Computed values

A neutral Nᵢ center in Sc₂GaAlN₄ (P3m1, No. 156) (32 atoms per supercell, pure elements as reference) was studied in PBEsol, where its E_form equals 2.50 eV. Within vdW-DF-cx, a neutral Pb_Zn center in PbZnO₂ (P4/nmm, No. 129) (32 atoms per supercell, pure elements as reference) (remark: doubtful: it includes the strain energy of another functional's geometry) is found to have an E_form of 1.68 eV.